Simulation summary

We ran PBEsol on tetrataenite (FeNi) (starting from the P4/mmm structure) and found that its lattice constant a is 2.467 Å, its lattice constant c is 3.534 Å, its density is 8.844 g/cm³, its mean distance to the nearest neighbour is 2.467 Å and its shortest distance from Ni to another atom is 2.467 Å. In the lab, it shows a = 2.533, c = 3.582 Å (tetrataenite, tetraauricupride type, primitive tetragonal cell, Z=1). In the lab, FeNi (tetrataenite, P4/mmm) shows a density of 8.275 g/cm³ (calculated from cell).
We ran PBE+U on Sr2NiGaF9 (space group P21) and found that its lattice constant a is 5.598 Å, its lattice constant b is 7.494 Å, its lattice constant c is 8.693 Å and its β of the conventional cell is 92.40 °.
We ran PBEsol on orthorhombic Si7C3Ge4 (space group Imm2, #44) (at 2.5 GPa) and found that its lattice constant a is 3.499 Å, its lattice constant b is 3.505 Å, its lattice constant c is 35.29 Å, its density is 4.014 g/cm³, its mean distance to the nearest neighbour is 2.119 Å and its shortest distance from Ge to its first shell of neighbours is 2.287 Å.
When trigonal GaInPAs (space group P3m1, #156) is calculated with PBEsol, the lattice constant a is 4.069 Å, the lattice constant c is 6.707 Å, the density is 5.015 g/cm³ and the mean distance to the nearest neighbour is 2.432 Å.
We ran PBE on orthorhombic SnTiS4 (space group Imma, #74) ((100) plane strained biaxially by -0.75%) and found that its lattice constant a is 7.003 Å, its lattice constant b is 7.379 Å, its lattice constant c is 10.31 Å, its density is 3.677 g/cm³, its mean distance to the nearest neighbour is 2.479 Å and its shortest distance from S to its first shell of neighbours is 2.443 Å.
When CdZnO2 (space group R3m) is calculated with PBE, the lattice constant a is 3.428 Å, the lattice constant c is 17.23 Å, the density is 5.962 g/cm³, the mean distance to the nearest neighbour is 2.049 Å, the shortest distance from Zn to its first shell of neighbours is 1.967 Å and the longest distance from Zn to its first shell of neighbours is 2.069 Å.
When tetragonal In2SbAs (space group I-42d, #122) is calculated with PBEsol, the lattice constant a is 6.311 Å, the lattice constant c is 12.57 Å, the density is 5.654 g/cm³, the mean distance to the nearest neighbour is 2.691 Å and the shortest distance from In to another atom is 2.650 Å.
We ran r²SCAN on SnBiSbSe4 (space group R3m) (-1% uniaxial strain along [0001]) and found that its lattice constant a is 4.107 Å, its lattice constant c is 39.16 Å, its density is 6.664 g/cm³, its mean distance to the nearest neighbour is 2.836 Å, its shortest distance from Se to its first shell of neighbours is 2.802 Å and its longest distance from Se to its first shell of neighbours is 3.457 Å.